Simulation summary

r2SCAN+U gives bismuth nickel manganese oxide (Bi₂NiMnO₆) (space group #15) an elastic stiffness C11 of 221 GPa, an elastic stiffness C12 of 72.4 GPa, an elastic stiffness C13 of 113 GPa, an elastic stiffness C22 of 214 GPa, an elastic stiffness C23 of 88.5 GPa and an elastic stiffness C33 of 259 GPa.
DFT-r2SCAN gives La8CoAg2 (space group C2/m) an elastic stiffness C44 of 20.0 GPa, an elastic stiffness C55 of 11.9 GPa, an elastic stiffness C66 of 5.3 GPa, an elastic stiffness C15 of -2.2 GPa, an elastic stiffness C25 of -2.4 GPa and an elastic stiffness C35 of 1.5 GPa.
DFT-r2SCAN gives Ca₂Ni₃IrGe₄ (space group #115) an elastic stiffness C11 of 185 GPa, an elastic stiffness C12 of 64.3 GPa, an elastic stiffness C13 of 93.5 GPa, an elastic stiffness C33 of 188 GPa, an elastic stiffness C44 of 66.4 GPa and an elastic stiffness C66 of 57.2 GPa.
DFT-r2SCAN gives MoPt₃Si₄ (space group #62) an elastic stiffness C11 of 353 GPa, an elastic stiffness C12 of 145 GPa, an elastic stiffness C13 of 109 GPa, an elastic stiffness C22 of 304 GPa, an elastic stiffness C23 of 163 GPa and an elastic stiffness C33 of 348 GPa.